PET-OMAD-S (machine-learned potential) gives Co2ZrSi2 [I4/mmm, no. 139] (10 GPa) an elastic constant C44 of 131.7 GPa, a Poisson's ratio (Hill average) of 0.274, a longitudinal speed of sound in a polycrystal of 7.447 km/s, a transverse speed of sound in a polycrystal of 4.158 km/s and an elastic Debye temperature of 593.6 K. PET-OMAD-S (machine-learned potential) gives WRuN [P4/nmm, no. 129] an elastic constant C44 of 67.53 GPa, a Poisson's ratio (Hill average) of 0.321, a longitudinal speed of sound in a polycrystal of 5.883 km/s, a transverse speed of sound in a polycrystal of 3.023 km/s and an elastic Debye temperature of 448.0 K. r²SCAN gives WIrGe2 [Fm-3m, no. 225] an elastic constant C44 of 36.98 GPa, a Drude plasma energy (mean over directions) of 5.665 eV, a resistivity times mean free path, ρλ (mean over directions) of 9.853 10⁻¹⁶ Ω m², a Poisson's ratio (Hill average) of 0.380, a longitudinal speed of sound in a polycrystal of 4.558 km/s and a transverse speed of sound in a polycrystal of 2.009 km/s. PBEsol predicts that SrGaGeH [P3m1, no. 156] (biaxial ε∥ = +1.5%, (0001) plane) has an elastic constant C44 of 40.87 GPa, an energy relative to the unstrained cell of 3.746 meV/atom, a mean in-plane stress, positive in tension of 2.203 GPa, a Poisson's ratio (Hill average) of 0.164, a longitudinal speed of sound in a polycrystal of 4.434 km/s and a transverse speed of sound in a polycrystal of 2.812 km/s. PBE predicts that fcc calcium has an elastic constant C44 of 17.85 GPa, a Drude plasma energy (mean over directions) of 4.593 eV, a resistivity times mean free path, ρλ (mean over directions) of 11.35 10⁻¹⁶ Ω m², a Poisson's ratio (Hill average) of 0.333, a longitudinal speed of sound in a polycrystal of 4.634 km/s and a transverse speed of sound in a polycrystal of 2.319 km/s. Experimentally, it has a C44 of 14 GPa (single crystal), a Poisson's ratio of 0.31 (fcc, polycrystal), a longitudinal speed of sound of 4180 m/s, or 4.18 km/s (fcc (A1), 348 K) and a transverse speed of sound of 2210 m/s (fcc (A1), 348 K). PET-OMAD-S (machine-learned potential) predicts that TaNbP2 [P4/mmm, no. 123] has an elastic constant C44 of 27.13 GPa, a Poisson's ratio (Hill average) of 0.365, a longitudinal speed of sound in a polycrystal of 5.471 km/s, a transverse speed of sound in a polycrystal of 2.524 km/s and an elastic Debye temperature of 337.1 K. PET-OMAD-S (machine-learned potential) gives Al2PSb [R3m, no. 160] an elastic constant C44 of 28.26 GPa, a Poisson's ratio (Hill average) of 0.295, a Vickers hardness (empirical estimate) of 4.571 GPa, a longitudinal speed of sound in a polycrystal of 5.446 km/s, a transverse speed of sound in a polycrystal of 2.938 km/s and an elastic Debye temperature of 336.3 K. r²SCAN predicts that Mo3Ag [Pm-3m] has an elastic constant C44 of 161.1 GPa, a Drude plasma energy (mean over directions) of 6.752 eV, a resistivity times mean free path, ρλ (mean over directions) of 7.809 10⁻¹⁶ Ω m², a Poisson's ratio (Hill average) of 0.325, a longitudinal speed of sound in a polycrystal of 5.869 km/s and a transverse speed of sound in a polycrystal of 2.991 km/s. PBEsol gives cubic SrF2 [Fm-3m] an elastic constant C44 of 31.81 GPa, a Poisson's ratio (Hill average) of 0.299, a longitudinal speed of sound in a polycrystal of 5.257 km/s, a transverse speed of sound in a polycrystal of 2.816 km/s and an elastic Debye temperature of 371.7 K. Experimentally, it has a C44 of 31.28 GPa (fluorite, single crystal, 300 K, ultrasonic), a Poisson's ratio of 0.289 (fluorite, 300 K, Hill average of single-crystal constants, ultrasonic pulse), a longitudinal speed of sound of 5.21 km/s (fluorite, polycrystal), a transverse speed of sound of 2.852 km/s (260 K, Hill average of single-crystal elastic constants) and a Debye temperature of 378 K (cubic, single crystal). r²SCAN predicts that CsCl-type ScCu has an elastic constant C44 of 50.28 GPa, a Drude plasma energy (mean over directions) of 5.521 eV, a resistivity times mean free path, ρλ (mean over directions) of 9.455 10⁻¹⁶ Ω m², a Poisson's ratio (Hill average) of 0.305, a longitudinal speed of sound in a polycrystal of 5.361 km/s and a transverse speed of sound in a polycrystal of 2.838 km/s. PET-OMAD-S (machine-learned potential) gives smithsonite (zinc carbonate) [R-3c, no. 167] an elastic constant C44 of 43.00 GPa, a Poisson's ratio (Hill average) of 0.301, a longitudinal speed of sound in a polycrystal of 6.765 km/s, a transverse speed of sound in a polycrystal of 3.608 km/s and an elastic Debye temperature of 569.9 K. PET-OMAD-S (machine-learned potential) gives ZrIrSi3 [I4mm] an elastic constant C44 of 38.24 GPa, a Poisson's ratio (Hill average) of 0.379, a longitudinal speed of sound in a polycrystal of 5.277 km/s, a transverse speed of sound in a polycrystal of 2.333 km/s and an elastic Debye temperature of 312.4 K.